Calculated properties

monoclinic ZrO2 (space group P21/c, monoclinic), N–N complex (N_O–N_O), most stable geometry for each charge state by DD-r2SCAN (remark: not checked against measurements) → transition level above valence band (+4/+3) 1.79 eV, pressure coefficient of the transition level's height above the valence band (+4/+3) -19 meV/GPa, pressure coefficient of the transition level's depth below the conduction band (+4/+3) 21 meV/GPa
InGaZnO4 (indium gallium zinc oxide) (space group P2/m, monoclinic), Li–F complex (Li_Zn–F_i), cation-ordered cell, M = 3 μB at charge +1, M = 2 μB at charge 0, metastable structure in charge state 0 by HSE06 + one-dimensional multiphonon theory (remark: the same atoms are lower as another defect; from an extrapolated curve; other routes probably dominate; such values missed their lab check badly, and real capture can be far faster) → direct multiphonon capture cross-section at 300 K (electron capture at charge +1) 1.1e-19 cm², direct multiphonon capture cross-section at 150 K (electron capture at charge +1) 6e-21 cm², direct multiphonon capture cross-section at 450 K (electron capture at charge +1) 8e-19 cm², direct multiphonon capture coefficient at 300 K (electron capture at charge +1) 2.6e-12 cm³/s, activation energy of the capture cross-section near 300 K (electron capture at charge +1) 0.13 eV
O-vacancy defect near the interface between Si2N2O and Si(001), 1.8 Å deep in the a-Si2N2O layer measured from interface 2, bonded to 2 Si by HISS (remark: one site in one model; the defect moves or rebonds away from this site; its rebonding leaves an atom further out short of a bond; the same calculation in HSE06 missed its lab check) → effective correlation energy U (charge +1) 1.57 eV
amorphous multicomponent oxide with In, Ga and Zn cations in a mole ratio of 2:1:1, H atom (neighbours In at 1.78 Å (which has 3 O), In at 2.12 Å (5 O); nearest O at 2.61 and 2.70 Å) at an O vacancy with one H 2.3 Å away (charge 0; as H on metal; the missing O was bonded to 4 In; the metals nearest to the vacant site are In at 1.9 Å, In at 2.3 Å, In at 2.6 Å, In at 2.8 Å and In at 3.5 Å) by HSE06 on r2SCAN geometries (remark: not checked against measurements; a learned potential made the glass; this form is never the stable one in HSE06) → isotropic ¹H hyperfine coupling 36.4 MHz, principal ¹H hyperfine value (smallest in size) 34.4 MHz, principal ¹H hyperfine value (middle in size) 34.7 MHz, principal ¹H hyperfine value (largest in size) 40.0 MHz
polar orthorhombic (Pca21) HfO2 with Be on 3.12% of the cation sites and compensating vacancies on 1.56% of the O sites, Hf31BeO63 SQS supercell, one configuration, matched to the polar phase's (111) plane at +2% biaxial strain, own lowest-energy orientation by HSE06 on r2SCAN+rVV10 geometries (remark: not checked against measurements) → energy relative to the polar Pca21 film 0.0 meV per formula unit
Y,Mo co-doped antipolar orthorhombic Pbca Hf0.5Zr0.5O2 with 12.5% Y and 6.25% Mo on the cation sites, zero stress, one Hf13Zr13Y4Mo2O64 special quasirandom structure (SQS) by r2SCAN (remark: not checked against measurements) → energy relative to the polar Pca21 phase 1.6 meV per formula unit
wurtzite GaN (space group P63mc), F on N's site next to In on Ga's site, charge +2, atom: In with 3 N at 2.06 to 2.07 Å and 1 F at 2.27 Å, part of the defect by r2SCAN ΔSCF (remark: such values missed their lab check, which had only other elements) → core-level In 3d binding-energy shift (relative to In on Ga's site at charge 0) 1.56 eV, initial-state part of the In 3d shift (relative to In on Ga's site at charge 0) 1.50 eV, final-state (screening) part of the In 3d shift (relative to In on Ga's site at charge 0) 0.06 eV
ZrN (100) surface, bare before adsorption, with 2.4 × 10¹⁴ H atoms/cm² adsorbed, reaction 1/2 H2(g) → H(surface), 0.84 nm² supercell by RPBE//r2SCAN+rVV10 (remark: not checked against measurements) → mean reaction energy (from zero up to this coverage) 0.03 eV, mean reaction energy (from 1.2 per nm² up to this coverage) 0.08 eV